1. prereaction complex for gas-phase formation of Pt(C2H5)Cl2I(CO) from PtCl2(CO) and CH3CH2I by oxidative addition (OA), total electron spin 0: r2SCAN-D4//ωB97X-D3(BJ) (remark: not checked against measurements) H − H(separated reactants) at 298 K -119.2 kJ mol⁻¹
2. prereaction complex for gas-phase formation of PtH(CH3)2(NH2) from Pt(CH3)2 and NH3 by oxidative addition (OA), total electron spin 0: PW6B95-D3(BJ)//ωB97X-D3(BJ) (remark: not checked against measurements) H − H(separated reactants) at 298 K -84.6 kJ mol⁻¹
3. product complex of the gas-phase reaction MoCl5 + Si(OH)(NH2)3 → Mo(OSi(NH2)3)Cl4 + HCl, doublet; second reactant: a molecular model of a silanol on nitride; surface modeled: silicon nitride: PW6B95-D3(BJ)//ωB97X-D3(BJ) (remark: not checked against measurements) H − H(separated reactants) at 298 K -110.6 kJ mol⁻¹
4. the reactant complex of the gas-phase ligand exchange Rh(CH2CHCHCH2)Cp + Al(CH3)3 → Rh(CH2CHCHCH2)(CH3) + Al(CH3)2Cp, singlet: ωB97M-V//ωB97X-D3(BJ) (remark: not checked against measurements) H − H(separated reactants) at 298 K -44.7 kJ mol⁻¹
5. the reactant complex of the gas-phase oxidative addition Ru(chd)(CO)2 + H2O → RuH(chd)(OH)(CO)2, singlet; chd: 1,3-cyclohexadiene: r2SCAN-D4//ωB97X-D3(BJ) (remark: not checked against measurements) H − H(separated reactants) at 298 K -54.0 kJ mol⁻¹
6. exit-channel complex of the gas-phase Rh(CH2CHCH2)3 + AlCl3 → Rh(CH2CHCH2)2Cl + Al(CH2CHCH2)Cl2 ligand exchange, total electron spin 0: PBE0-D3(BJ)//ωB97X-D3(BJ) (remark: not checked against measurements) H − H(separated reactants) at 298 K -98.5 kJ mol⁻¹
7. product complex in the Ir(SiH3)Cl2 + SiH3Cl silylation channel of the gas-phase IrCl3 + Si2H6 reaction, spin triplet: r2SCAN-D4//ωB97X-D3(BJ) (remark: not checked against measurements; strong spin-orbit coupling is left out) H − H(separated reactants) at 298 K -193.5 kJ mol⁻¹
8. reactant complex of the gas-phase protolysis MoH2Cp2 + HCOOH → MoH(HCOO)Cp2 + H2, total electron spin 0: r2SCAN-D4//ωB97X-D3(BJ) (remark: not checked against measurements) H − H(separated reactants) at 298 K -39.6 kJ mol⁻¹
9. reactant complex of the gas-phase ligand exchange Ru(C2H5)Cp(CO)2 + Al(CH3)3 → Ru(CH3)Cp(CO)2 + Al(C2H5)(CH3)2, total electron spin 0: PW6B95-D3(BJ)//ωB97X-D3(BJ) (remark: not checked against measurements) H − H(separated reactants) at 298 K -25.3 kJ mol⁻¹
10. the reactant complex of the gas-phase ligand exchange MoOCl3 + SiH3N(CH3)2 → MoO(N(CH3)2)Cl2 + SiH3Cl, doublet: PBE0-D3(BJ)//ωB97X-D3(BJ) (remark: not checked against measurements) H − H(separated reactants) at 298 K -112.5 kJ mol⁻¹
11. reactant complex of the gas-phase reaction Al(CH3CH(CH3)O)(CH3)2 + cyclo[CH2SiH2CH2SiH2] → Al(CH2SiH2CH2SiH2CH3)(CH3CH(CH3)O)(CH3), singlet; second reactant: a molecular model of a carbosilane ring of two Si; surface modeled: a low-k organosilicate: PW6B95-D3(BJ)//ωB97X-D3(BJ) (remark: not checked against measurements) H − H(separated reactants) at 298 K -34.5 kJ mol⁻¹
12. the product complex of the gas-phase ligand exchange Ni(CH2CHCH2)Cp + SiH2Cl2 → NiHCp + SiHCl2CH2CHCH2, singlet: ωB97M-V//ωB97X-D3(BJ) (remark: not checked against measurements) H − H(separated reactants) at 298 K -38.7 kJ mol⁻¹